Computed values

Cu$_2$Ni$_9$Fe (space group P4/mmm) was studied in LDA, where its theoretical band gap E$_g$ equals 0.0 eV.